First-principles data

Q: What does GGA-PBEsol give for SnCr2Ag2S6 in C2/m?
A: The lowest optical phonon at the zone centre (negative if imaginary) is 14.81 cm⁻¹.

Q: What does GGA-PBEsol give for Cr3Si4 in I4/mmm?
A: The lowest optical phonon at the zone centre (negative if imaginary) is 193.6 cm⁻¹.

Q: What does SevenNet-0 (machine-learned potential) give for LaMg5Ba4 in P4/mmm?
A: The lowest optical phonon at the zone centre (negative if imaginary) is 28.32 cm⁻¹.

Task: estimate the r²SCAN result for Al4CoRh5 in P4/mmm.
Answer: lowest optical phonon at the zone centre (negative if imaginary) 78.93 cm⁻¹

Task: estimate the PET-OMat-S (machine-learned potential) result for WNb4Ge3 in I4/mcm.
Answer: lowest optical phonon at the zone centre (negative if imaginary) 81.34 cm⁻¹

Q: What does SevenNet-l3i5 (machine-learned potential) give for OsCs2Cl5Br in I4mm?
A: The lowest optical phonon at the zone centre (negative if imaginary) is 34.97 cm⁻¹.

Q: What does PET-OMAD-S (machine-learned potential) give for Cu2RhBa in R-3m?
A: The lowest optical phonon at the zone centre (negative if imaginary) is 51.41 cm⁻¹.

Task: estimate the PET-OMat-S (machine-learned potential) result for MnCrSb2O8 in Cmmm (remark: not the ground state).
Answer: lowest optical phonon at the zone centre (negative if imaginary) 109.0 cm⁻¹